First-principles data

Q: What does PBE give for a 2D sheet of SnTiS<sub>4</sub>?
A: The a-axis length is 3.556 Å, the lattice parameter b is 6.291 Å, the average distance from each atom to its closest neighbor is 2.486 Å, the vertical height h between the lowest and highest atoms is 2.901 Å, the distance from tin to the closest atom in its first coordination shell is 2.548 Å and the longest Sn bond length in the first coordination shell is 2.623 Å.

Task: estimate the PBEsol result for Ni<sub>2</sub>CoFe [Pmm2, orthorhombic] ((100)-plane biaxial strain: -1.2%).
Answer: a-axis length 3.525 Å, lattice parameter b 3.465 Å, cell length c 10.28 Å, ρ 9.210 g/cc, average distance from each atom to its closest neighbor 2.428 Å and distance from nickel to the closest atom in its first coordination shell 2.420 Å

Q: What does PBEsol give for ilmenite NaSbO<sub>3</sub> ((0001)-plane biaxial strain: +0.5%)?
A: The a-axis length is 5.362 Å, the cell length c is 15.97 Å, the ρ is 4.829 g/cc, the average distance from each atom to its closest neighbor is 2.067 Å, the distance from antimony to the closest atom in its first coordination shell is 2.003 Å and the longest Sb bond length in the first coordination shell is 2.032 Å.
Experimentally, unstrained NaSbO3 (E2_2 (ilmenite type), R-3) has a = 5.33, c = 15.98 Å. Experimentally, unstrained NaSbO3 (brizziite, R-3) has a density of 4.82 g/cm³ (specific gravity).

Q: What does LDA give for a 2D sheet of Sb<sub>2</sub>Te<sub>3</sub>?
A: The a-axis length is 4.189 Å, the average distance from each atom to its closest neighbor is 2.983 Å and the vertical height h between the lowest and highest atoms is 7.291 Å.

Task: estimate the PBE result for NbNa<sub>3</sub>O<sub>8</sub> [I-42m, tetragonal].
Answer: a-axis length 6.215 Å, cell length c 8.109 Å, ρ 3.074 g/cc, average distance from each atom to its closest neighbor 1.764 Å, distance from sodium to the closest atom in its first coordination shell 2.358 Å and longest Na bond length in the first coordination shell 2.403 Å

Task: estimate the PBEsol result for L10 NiCu [P4/mmm] (-0.8% biaxial strain in the (001) plane).
Answer: a-axis length 2.447 Å, cell length c 3.586 Å, ρ 9.452 g/cc, average distance from each atom to its closest neighbor 2.447 Å, distance from nickel to the closest atom in its first coordination shell 2.447 Å and longest Ni bond length in the first coordination shell 2.492 Å

Q: What does r2SCAN give for YScAlN3 [Imm2] (+1.2% uniaxial strain along [001])?
A: The a-axis length is 3.149 Å, the lattice parameter b is 4.639 Å, the cell length c is 9.614 Å, the ρ is 4.797 g/cc, the average distance from each atom to its closest neighbor is 2.166 Å and the distance from yttrium to the closest atom in its first coordination shell is 2.318 Å.

Q: What does PBEsol give for GeSi5N8 [I-4] (+1% biaxial strain in the (001) plane)?
A: The a-axis length is 6.567 Å, the cell length c is 6.476 Å, the ρ is 3.867 g/cc, the average distance from each atom to its closest neighbor is 1.756 Å, the distance from germanium to the closest atom in its first coordination shell is 1.839 Å and the longest Ge bond length in the first coordination shell is 1.839 Å.

Task: estimate the PBE result for Bi4O4SeTe [C2/m] (-1.5% uniaxial strain along [001]).
Answer: a-axis length 13.27 Å, lattice parameter b 4.000 Å, cell length c 7.832 Å, ρ 9.238 g/cc, average distance from each atom to its closest neighbor 2.540 Å and distance from oxygen to the closest atom in its first coordination shell 2.329 Å

Q: What does PBEsol give for HfZr3WC5 [R3m]?
A: The a-axis length is 3.239 Å, the cell length c is 39.76 Å, the ρ is 9.597 g/cc, the average distance from each atom to its closest neighbor is 2.275 Å, the distance from hafnium to the closest atom in its first coordination shell is 2.283 Å and the longest Hf bond length in the first coordination shell is 2.309 Å.

Task: estimate the PBE+U result for SnEu<sub>4</sub>Sb<sub>2</sub> [I-42d, tetragonal].
Answer: a-axis length 9.917 Å and cell length c 9.873 Å

Task: estimate the PBE result for Ni<sub>3</sub>PtSi<sub>4</sub> [Cmc2<sub>1</sub>, orthorhombic] (under uniaxial strain of +1.6% in the [010] direction).
Answer: a-axis length 6.767 Å, lattice parameter b 11.71 Å, cell length c 5.304 Å, ρ 7.639 g/cc, average distance from each atom to its closest neighbor 2.327 Å and distance from nickel to the closest atom in its first coordination shell 2.309 Å